DFT results

AlAs4Ga5P2 (R3, rhombohedral), at 4 GPa
functional: PBEsol+D3
hole mass (harmonic mean over directions): 0.215 m_e